Calculated properties

Compound  Functional  Remark  Result
the gas-phase reaction CBr3 → CBr2 + Br  CCSD(T)//PBE0-D3(BJ)  -  bond dissociation enthalpy at 298 K 217.0 kJ/mol
gas-phase reaction AlCpMe2 → AlCpMe + Me  PBE0-D3(BJ)  not checked against measurements  bond dissociation enthalpy at 298 K 310.3 kJ/mol; reaction entropy at 298 K and 1 bar 149 J/(mol K)
gas-phase reaction Ir(MeCp)(CO)2 → Ir(CO)2 + MeCp  CCSD(T)//PBE0-D3(BJ)  not checked against measurements; spin-orbit coupling is treated only roughly  bond dissociation enthalpy at 298 K 397.5 kJ/mol
gas-phase reaction GeH3(OH) → GeH2(OH) + H  ωB97M(2)//PBE0-D3(BJ)  -  bond dissociation enthalpy at 298 K 349.2 kJ/mol